{"compound": "Ti3Tc2Ag", "space_group": "P4/mmm", "method": "r2SCAN", "interband ε2 (0.5 eV)": 47, "interband ε2 (0.75 eV)": 33, "interband ε2 (1 eV)": 26, "interband ε2 (1.25 eV)": 28, "interband ε2 (1.5 eV)": 26, "interband ε2 (2 eV)": 25}
{"compound": "Sr2Pd4Ga3Si", "space_group": "P-4m2", "method": "r2SCAN", "interband ε2 (0.5 eV)": 97, "interband ε2 (0.75 eV)": 55, "interband ε2 (1 eV)": 40, "interband ε2 (1.25 eV)": 27, "interband ε2 (1.5 eV)": 21, "interband ε2 (2 eV)": 11}
{"compound": "PdCa₃Sr", "space_group": "No. 31", "method": "r2SCAN+rVV10", "interband ε2 (0.5 eV)": 85, "interband ε2 (0.75 eV)": 56, "interband ε2 (1 eV)": 31, "interband ε2 (1.25 eV)": 18, "interband ε2 (1.5 eV)": 11, "interband ε2 (2 eV)": 4.7}
{"compound": "Y2GeSi", "space_group": "P21/m", "method": "r2SCAN", "interband ε2 (3 eV)": 16, "interband ε2 (5 eV)": 8.9}